Simulation summary

crystal; system; functional; remark; adsorption energy E_ads (negative = exothermic) [eV]
EtI adsorbed on amorphous SiO2 with 4.1 Si-CH3 per nm²; coverage 0.69 per nm², intact; rev-vdW-DF2//r2SCAN+rVV10; "not checked against measurements; one small patch, and a learned potential made the glass"; -0.48
HfCl4 adsorbed on fluorinated hexagonal La2O3(0001), with 15.0 F per nm²; coverage 0.83 per nm², intact; ωB97M-V//r2SCAN+rVV10; "not checked against measurements; one of several forms of this termination; the surface is metastable, as it has a lower form; a bond of the surface opens"; -2.27